Simulation summary

r2SCAN meta-GGA gives the Mo<sub>i</sub> defect in hexagonal tungsten carbide [P-6m2] (remark: not checked against measurements) a solution energy (against bulk Mo) of 11.41 eV.
PBEsol on rescaled r2SCAN geometries predicts that hydrogen trapped by the aluminum vacancy in cubic Mo<sub>3</sub>Al [Pm-3n] (H coordination: 3 Mo, incl. E<sub>f</sub>(V_Al) vs. elemental Al, H source: H<sub>2</sub> gas) (remark: not checked against measurements) has a solution energy (without zero-point energy) of 3.10 eV and a solution energy (with zero-point energy from r2SCAN) of 3.14 eV.
optB86b-vdW on r2SCAN geometries gives the Li<sub>i</sub> defect in tetragonal tungsten disilicide [I4/mmm] (remark: not checked against measurements; may not be converged with the cell's size) a solution energy (against bulk Li) of 3.41 eV.
PBEsol on r2SCAN geometries predicts that Na_i in amorphous Ti<sub>37</sub>Al<sub>27</sub>C<sub>36</sub> (initially placed in the largest voids and relaxed, averaged over sites) (remark: not checked against measurements; a learned potential made the glass; the glass settled further at some sites) has a solution energy (against bulk Na) of 1.84 eV.
PBE0-D3(BJ) on r2SCAN+rVV10 geometries predicts that one N2 molecule in organosilicate glass (SiCOH) with CH3/Si = 1/3 (Si<sub>30</sub>C<sub>10</sub>O<sub>55</sub>H<sub>30</sub> model) (deepest energy well in a single cell, centered 2.64 Å from the closest atom of the undisturbed matrix, with a closest contact of 2.83 Å between N and H) (remark: not checked against measurements; the glass is a bond-switching model) has a solution energy (from the free gas, negative if bound) of -0.23 eV.
r2SCAN on r2SCAN+rVV10 geometries gives one Ne atom in HfO<sub>2</sub> in the amorphous state (deepest energy well in a single cell, centered 2.33 Å from the closest atom of the undisturbed matrix, with a closest contact of 2.44 Å between Ne and O) (remark: not checked against measurements; a learned potential made the glass; bonds of the glass change; a structure isn't fully relaxed) a solution energy (from the free gas, negative if bound) of 0.52 eV.
optB86b-vdW on r2SCAN geometries predicts that Ru on N's site in HfN [Fm-3m] (remark: not checked against measurements) has a solution energy (against bulk Ru and N2) of 7.47 eV.
PBE0-D3(BJ) on r2SCAN+rVV10 geometries predicts that one Cl2 molecule in amorphous SiO<sub>2</sub> (densified) (deepest energy well in a single cell, centered 2.48 Å from the closest atom of the undisturbed matrix, with a closest contact of 2.78 Å between Cl and O) (remark: not checked against measurements; the glass is a bond-switching model; for the intact gas, which may also react with the glass) has a solution energy (from the free gas, negative if bound) of 0.31 eV.